{"formula": "cubic Ni2HfSc", "sg": "Fm-3m, cubic", "xc": "r2SCAN", "mean Bader charge (Sc) [e]": 1.52, "mean Bader charge (Hf) [e]": 1.38, "mean Bader charge (Ni) [e]": -1.45}
{"formula": "LiVO2(IO3)2", "sg": "P21/c", "xc": "r2SCAN", "mean Bader charge (Li) [e]": 0.91, "mean Bader charge (V) [e]": 2.28, "mean Bader charge (I) [e]": 2.76, "mean Bader charge (O) [e]": -1.09}
{"formula": "tetragonal Sn3Pt4Sr2Sb", "sg": "P-4m2, tetragonal", "xc": "r2SCAN", "mean Bader charge (Sr) [e]": 1.46, "mean Bader charge (Pt) [e]": -1.21, "mean Bader charge (Sn) [e]": 0.55, "mean Bader charge (Sb) [e]": 0.28}
{"formula": "MgV3O(PO4)3", "sg": "P21", "xc": "r²SCAN+U", "mean Bader charge (Mg) [e]": 1.80, "mean Bader charge (V) [e]": 2.02, "mean Bader charge (P) [e]": 3.89, "mean Bader charge (O) [e]": -1.50}
{"formula": "trigonal ZnRh3Zr2", "sg": "P-3m1, trigonal", "xc": "r2SCAN", "mean Bader charge (Zr) [e]": 1.68, "mean Bader charge (Rh) [e]": -1.18, "mean Bader charge (Zn) [e]": 0.19}
{"formula": "CePmS3", "sg": "Pnma", "xc": "r2SCAN", "mean Bader charge (Ce) [e]": 1.89, "mean Bader charge (Pm) [e]": 1.95, "mean Bader charge (S) [e]": -1.28}
{"formula": "hexagonal Y2La3Sb3", "sg": "P6_3/mcm, hexagonal", "xc": "r²SCAN+rVV10", "mean Bader charge (La) [e]": 1.11, "mean Bader charge (Y) [e]": 1.30, "mean Bader charge (Sb) [e]": -1.89}
{"formula": "monoclinic Pu2NaCs3I9", "sg": "C2/m, monoclinic", "xc": "r²SCAN+U", "mean Bader charge (Cs) [e]": 0.88, "mean Bader charge (Na) [e]": 0.87, "mean Bader charge (Pu) [e]": 1.62, "mean Bader charge (I) [e]": -0.75}